Simulation summary

When Mg on Si's site next to O on N's site in β-Si3N4 (P63/m) (charge +1, spin 1, on the N site with 3 Si at a mean 1.74 Å, about C1 symmetry, nucleus: N with 2 Si at 1.73 to 1.74 Å and 1 Mg at 2.01 Å, 3.09 Å from the atom with the most spin) is calculated with DFT-HSE06, the isotropic ¹⁴N hfcc is 10.5 MHz, the ¹⁴N anisotropic hyperfine constant b (A∥ = a + 2b) is 16.8 MHz, the e²Qq/h (¹⁴N) is 4.42 MHz, the EFG asymmetry (V_xx − V_yy)/V_zz is 0.66, the Voronoi spin population of the atom is 0.707 electrons and the site-projected net spin of s character (PAW sphere) is 0.016 electrons.